Compound, Symmetry, Case, Functional, Remark, Heat of formation [eV atom⁻¹], observed
Ti3W3C2N4, P3m1, -, MACE-MPA-0 (machine-learned potential), -, -0.82, -
Au4Ga4SSe7, P3m1, -, r²SCAN+D4, doubtful: it includes the strain energy of another functional's geometry, -0.16, -
cubic GaLaO₃, -, -, vdW-DF-cx, -, -2.88, -
Al₈Cu₂Ni₅Rh, Cmmm, -, SCAN, doubtful: it includes the strain energy of another functional's geometry, -0.74, -
Mg₃Si₂GeP₆, P31m, -, MACE-MPA-0 (machine-learned potential), -, -0.26, -
LaHfSr₂O₆, Fm3̄m, -, MACE-MPA-0 (machine-learned potential), -, -3.03, -
Fe2Co2PdNi3, Pmm2, -, MACE-MPA-0 (machine-learned potential), -, -0.03, -
VGe₂, Pnma, -, PBE, -, -0.12, -
Zr₂Ag, Cmmm, -, LDA, doubtful: it includes the strain energy of another functional's geometry, 0.02, -
Al₂Ti₄CN, P3̄m1, -, PET-MAD-S 1.6 (machine-learned potential), -, -1.07, -
AlAuSb₄O₁₂, P2/m, -, r2SCAN, doubtful: it includes the strain energy of another functional's geometry, -1.40, -
SnSeTe, -, sheet, rVV10, doubtful: it includes the strain energy of another functional's geometry, -0.01, -
MoTaGe₂Si₂, Cm, -, WC, doubtful: it includes the strain energy of another functional's geometry, -0.36, -
Sb₂Sn₂O₇, Fd3̄m, -, r²SCAN+D3(BJ)-ATM, -, -1.49, -
Ga₃InSe₂S₂, P3m1, -, r²SCAN+D3(BJ), doubtful: it includes the strain energy of another functional's geometry, -0.72, -
In₃Au, P6₃/mmc, -, PBE+D3(BJ), -, -0.01, -
YSc2InN4, Cccm, -, PBE, doubtful: it includes the strain energy of another functional's geometry, -1.25, -
WMoSi4, P2, -, PBEsol, -, -0.47, -
Bi2SbSe3, P3m1, -, PBE+D3(BJ), -, -0.30, -
ScGaO3, R-3, -, r2SCAN, -, -2.92, -
NiAs-type MoN, P63/mmc, -, PET-OMAD-S (machine-learned potential), -, -0.38, MoN (phase not stated): formation enthalpy = -70 kJ/mol
CSi11, C2, -, PET-OMat-S (machine-learned potential), -, 0.08, -
FePI, Pmn2₁, -, r2SCAN, -, 0.10, -
Na3HI2, P4/mmm, -, PBE+D3(BJ), -, -0.96, -
TaBSi₂, P3m1, -, rSCAN, -, 0.10, -
ordered Sn₀.₂Si₀.₈C, R3m, -, PBE, -, 0.05, -
Al₂Fe₂ZnO₇, C2/c, -, PBE+U, -, -2.38, -
Al₄NiPd₂Co, I4mm, -, SevenNet-l3i5 (machine-learned potential), -, -0.72, -
WO₃, P4̄2₁m, -, PBE, -, -2.17, WO3 (P21/c): formation enthalpy = -200.84 kcal/mol (298 K)
ordered Mg₀.₅Zn₀.₅O, Fd3̄m, -, PBE, doubtful: it includes the strain energy of another functional's geometry, -1.96, -
PbSiP2, P3m1, -, PBE+D3(BJ), -, 0.08, -
GeGa₂Te₄, I4̄m2, -, SCAN, doubtful: it includes the strain energy of another functional's geometry, -0.03, -